| formula | space group | case | method | remark | result |
|---|---|---|---|---|---|
| Zn₂SnO₄ (zinc orthostannate) | P4₁22 | sodium interstitial (Naᵢ) | DD-RSH-CAM | a lower state may be missing; this method missed its lab check | highest thermodynamically stable charge state 1 e; lowest value of q among the stable charge states 0.00 e |
| pristine Si(100) in the p(2×2) asymmetric-dimer structure | - | one impact of a neutral 50 eV Ar atom, incident at 75° from the normal, on a line that passes 1.56 Å from Si at the top and 1.55 Å from Si 0.7 Å below the top, slab at 0 K, depths below the host's highest atom, negative above it | r2SCAN molecular dynamics | one trajectory, not a mean | potential energy change at 132.9 fs 3.50 eV; potential energy change at 173.7 fs 3.27 eV |
| the gas-phase dissociative electron attachment e⁻ + PH(SiH3) → P(SiH3)⁻ + H | - | - | CCSD(T)//ωB97X-D3(BJ) | not checked against measurements | reaction threshold energy from thermochemistry at 0 K 1.59 eV |
| HfN (hafnium nitride) | Fm3̄m | Al in solid solution, rich limits from the elemental reference phases or the onset of spontaneous vacancy formation, neglecting secondary compound phases | optB86b-vdW on r2SCAN geometries | the same calculation in r2SCAN missed its lab check | equilibrium activation energy Q for diffusion via Hf vacancies in the Hf-rich limit, measured from its lowest-energy site 5.75 eV; equilibrium activation energy for diffusion by the N vacancy mechanism, relative to its most stable site (Hf-rich limit) 5.69 eV; equilibrium activation energy for diffusion by the Hf vacancy mechanism, relative to its most stable site (N-rich limit) 4.09 eV; equilibrium activation energy Q for diffusion via N vacancies in the N-rich limit, measured from its lowest-energy site 10.67 eV |
| alpha-Al2O3 | R-3c | Ba on Al's site | DD-RSH-CAM | - | d_NN(Ba–O) at q = +3 2.17 Å; off-center displacement of Ba (charge state +3) 0.69 Å; d_NN(Ba–O) at q = +2 2.23 Å; off-center displacement of Ba (charge state +2) 0.54 Å; d_NN(Ba–O) at q = +1 2.21 Å; off-center displacement of Ba (charge state +1) 0.58 Å |
| reaction of adsorbed Al(C₂H₅)₃Br with adsorbed TiBr₃ to give adsorbed Al(C₂H₅)₂Br and adsorbed Ti(C₂H₅)Br₃ on Al-terminated γ-TiAl(110) | - | - | r2SCAN+rVV10//rev-vdW-DF2 | this method puts whole depositions too far uphill; the energy of spin polarization is rev-vdW-DF2's; the slab's lower magnetic state isn't used | reaction energy with each species adsorbed separately -0.95 eV |
| Sc-doped wurtzite AlN with Sc on 8.33% of cation sites | - | (0001) monodomain film, in-plane biaxial strain -1%, a single quasi-random Al₄₄Sc₄N₄₈ configuration | PBEsol | not checked against measurements | effective piezoelectric coefficient d33,f of a clamped film along the film normal 4.80 pm/V |
| an intermediate of the gas-phase reaction Al(CH3CH(CH3)O)(CH3)2 + cyclo[OSiH2OSiH2OSiH2OSiH2] → Al(OSiH2OSiH2OSiH2OSiH2OCH(CH3)2)(CH3)2 | - | singlet, with both the old and the new bonds; second reactant: a molecular model of a siloxane ring of four Si; surface modeled: silica | ωB97X-D3(BJ) | - | Al-O internuclear distance for the bond broken in going from reactants to products 1.81 Å; Mayer bond order of the Al–O bond broken in the reaction 0.67; Si-O internuclear distance for the bond broken in going from reactants to products 1.76 Å; Mayer bond order of the Si–O bond broken in the reaction 0.78; Al–O distance (bond formed in the reaction) 1.89 Å; Mayer bond order of the new Al–O bond made by the reaction 0.55 |
| amorphous SiO₂ surface with an OH density of 4.1 nm⁻² | - | reaction O-H* + HfCp2Me2 → O-Hf(C5H5)2Me* + CH4 (HfCp2Me2 = bis(cyclopentadienyl)dimethylhafnium) at a full inhibitor layer of bis(dimethylamino)dimethylsilane (bound by SiMe2(NMe2)2 + H* → SiC4H12N* + C2H7N; 2.1 per nm²), 1.45 nm² periodic slab, gas held at 10 Pa | transition-state theory on rev-vdW-DF2//r2SCAN+rVV10 | not checked against measurements; one patch of a glass that a learned potential made; the slab has a lower form; with estimated vibrations | common logarithm of the net per-site reaction rate in s⁻¹ at 150 °C, competition from other reactions ignored -13.3; common logarithm of the net per-site reaction rate in s⁻¹ at 250 °C, competition from other reactions ignored -11.2; common logarithm of the net per-site reaction rate in s⁻¹ at 350 °C, competition from other reactions ignored -9.8 |
| monoclinic HfO2 | P21/c | interstitial B, charge -2, spin 1/2, about C1 symmetry, nucleus: Hf with 7 O at 2.03 to 2.29 Å and 1 B at 2.55 Å, 2.55 Å from the atom with the most spin | HSE06 | this charge is never the stable one | net unpaired spin inside the atomic Voronoi polyhedron 0.149 electrons; s-orbital spin population in the atom's PAW sphere 0.001 electrons; N_p↑ − N_p↓ in the atom's PAW sphere 0.002 electrons; N_d↑ − N_d↓ in the atom's PAW sphere 0.134 electrons |
| CsRu₂As₂ | I4/mmm | structure optimized with r2SCAN | r2SCAN + Boltzmann transport with a constant mean free path | not checked against measurements | orbital magnetoresistance with the field perpendicular to the current (three-axis average, field × mean free path = 100 T nm) 1.3 %; orbital magnetoresistance with the field perpendicular to the current (three-axis average, field × mean free path = 1000 T nm) 26 %; longitudinal orbital magnetoresistance Δρ/ρ at Bℓ = 100 T nm, averaged over three axes 0.22 %; longitudinal orbital magnetoresistance Δρ/ρ at Bℓ = 1000 T nm, averaged over three axes 2.2 % |
| amorphous InGaZnO4 of low density (4.75 g/cm³) | - | O atom (bonded to 1 In, 1 Ga and 1 Zn at 1.81 to 2.03 Å), defect-free, quenched sample 1 | r²SCAN | such values missed their lab check; a learned potential made the glass | oxygen-17 quadrupolar coupling C_Q 3.69 MHz; quadrupole asymmetry parameter η 0.77 |
| excess Al atom in non-crystalline Ru₃₇Ta₃₇N₂₆ | - | relaxation started from the biggest holes in the network, averaged over sites | PBEsol on r2SCAN geometries | not checked against measurements; a learned potential made the glass | solution energy referenced to bulk Al -0.01 eV |
| gaseous Mn(O2CH) | - | name: (formato)manganese | ωB97M-V//ωB97X-D3(BJ) | - | proportion of Mn 4s character in the vertically ionised molecular orbital 75 %; proportion of O 2p character in the vertically ionised molecular orbital 9 %; fraction of the vertically ionized orbital outside the occupied free-atom shells 12 %; r.m.s. radius of the orbital that loses an electron on vertical ionisation 1.8 Å |
| Mn-doped monoclinic ZrO₂ (P21/c) with Mn on 6.25% of cation sites and charge-compensating vacancies on 3.12% of O sites | - | fully relaxed, single Zr₃₀Mn₂O₆₂ SQS | r2SCAN+rVV10 | - | tr(ε^S)/3 (static, relative) 19.3; minimum principal static dielectric constant (clamped, constant strain) 16.2; intermediate principal static dielectric constant (strain-clamped) 20.2; maximum principal value of the clamped static dielectric tensor (constant strain) 21.4 |
| bare Ru(0001) | - | ordered monolayer of the phosphonic acid C2H7O3P (R-PO(OH)2 → RPO3H* + ½ H2, R = ethyl), 3.97 molecules per nm², 1 per cell | BEEF-vdW on rev-vdW-DF2 geometries | not checked against measurements | reaction energy per molecule relative to the uncoated surface and gas-phase molecules (negative = favorable) -1.57 eV; surface work function prior to functionalisation 5.23 eV |
| elementary step AlBrCl* + * → AlCl* + Br* on Al₃Ti(110) with Al termination | - | - | harmonic transition-state theory on r2SCAN+rVV10//rev-vdW-DF2 | the same calculation in rev-vdW-DF2 missed its lab check on barriers | log10 k_fwd (s⁻¹) at 200 °C 9.2; log10 k_fwd (s⁻¹) at 300 °C 9.8; log10 k_fwd (s⁻¹) at 400 °C 10.3; log10 k_b (s⁻¹ per site, unit coverages) at 300 °C 12.1 |
| SiHF + Br⁻ channel of DEA to gaseous SiHFBr | - | - | PBE0-D3(BJ)//ωB97X-D3(BJ) | not checked against measurements | reaction threshold energy from thermochemistry at 0 K -0.37 eV |
| β-Si3N4 | P63/m | C on N's site next to Ge on Si's site, charge 0, spin 1/2, on the N site with 3 Si at a mean 1.73 Å, about Cs symmetry, nucleus: Si with 3 N at 1.73 Å and 1 C at 1.80 Å, 1.8 Å from the atom with the most spin, mean of 2 alike | HSE06 | the isotropic part lacks core polarization | isotropic hyperfine constant a(²⁹Si) 37.6 MHz; ²⁹Si anisotropic HFCC A_aniso (A∥ = A_iso + 2A_aniso) -1.28 MHz |
| unsaturated bond on three-coordinate Si (nearest neighbors Ge, O and Si) near the boundary between SiO₂ and the (001) face of Si₀.₅Ge₀.₅ strained to the lattice parameter of Si | - | 0.7 Å into the Si0.5Ge0.5 from interface 2, total charge 0, reaction: Si• + H2 → Si-H + H | RPBE | one path at one site in one model; the released atom ends up bonded, not free; the same calculation in HSE06 missed its lab check | relative energy of the initial state (zero: separated neutral dangling bond and H₂ gas molecule) 0.85 eV; apparent activation energy relative to the separated neutral dangling bond and gas-phase H₂ 1.18 eV; asymptotic reaction energy (separated reactants to separated products) 1.46 eV |
| freestanding (0001)-oriented film of wurtzite ZnO (P63mc, 4 cation layers thick) | - | 2 H⁺ on the negative surface balanced by as many OH⁻ on the positive surface, adsorbed in a 36 Å² (2×2) cell | r2SCAN+rVV10 | not checked against measurements | mean cation–O bond length for 3-coordinate O on the negatively polarized surface 1.89 Å; mean Bader charge q_B of oxygen with 3 cation neighbours at the negatively polarised face -1.25 e; average M–OH distance for OH bridging 3 metal centers on the P− side 2.05 Å; average Bader charge of OH coordinated to 3 cations on the negatively polarized surface -0.65 e |
| indium zinc oxide (amorphous, 1 In per 3 Zn) | - | O atom (neighbours Zn at 1.97 Å (which has 4 O), Zn at 2.00 Å (4 O), Zn at 2.05 Å (4 O), Zn at 2.16 Å (4 O); 1.97 Å from the defect) at an O vacancy (charge +2; the missing O was bonded to 2 In and 2 Zn; nearest metals Zn at 1.8 Å, Zn at 2.4 Å, In at 2.6 Å, Zn at 2.6 Å and In at 2.7 Å) | r²SCAN | not checked against measurements; a learned potential made the glass; without the cell's charged background, about 0.2 eV higher per unit of positive charge; with the core hole its sign may differ | initial-state O 1s core-level binding energy shift relative to the O average in the defect-free film 0.81 eV; initial-state O 1s core-level shift (CLS) from the same atom's binding energy in the pristine structure 0.69 eV |
| P-3m1 Pt2Al3(01-12) roughened by a half-monolayer strip of its own atoms between two straight steps | - | step separation ~17.9 Å, 151 Å² surface supercell | r2SCAN + Boltzmann transport | this method missed its lab check on pure metals | surface diffuseness 1 − p (0 = fully specular) 0.572; thickness-normalized surface resistivity contribution, Δρ·t per surface, thick film, current-direction average 16.52 μΩ cm nm; (ρ − ρ_bulk)·t per surface of a thick film (current along [21̄1̄0], ∥ steps) 3.02 μΩ cm nm; Δρ_⊥·t per surface in the large-thickness limit (current across the steps, along [011̄1̄]) 29.95 μΩ cm nm |
| Y₂Ir₃Si₅ | Ibam | geometry optimized at the r²SCAN level, axis convention c < a < b | PBEsol + Boltzmann transport with a constant relaxation time | the same calculation in r2SCAN missed its lab check on Hall coefficients for a constant mean free path | weak-field ordinary Hall coefficient at 295 K with the magnetic field along the a axis 5.78 ×10⁻¹⁰ m³/C; initial slope dρ_H/dB of the ordinary Hall resistivity for B ∥ b at 295 K (negative if electron-like) -4.21 ×10⁻¹⁰ m³/C; normal Hall coefficient at 295 K in a weak magnetic field parallel to c (negative for n-type conduction) 9.10 ×10⁻¹⁰ m³/C; ordinary Hall coefficient R_0 in the weak-field limit at 295 K, averaged over directions (negative for electron-like carriers) 3.55 ×10⁻¹⁰ m³/C |